crystal	symmetry	theory	energy relative to the wurtzite structure [meV/atom]
CdO	Fm-3m	RPA@r2SCAN	-60.09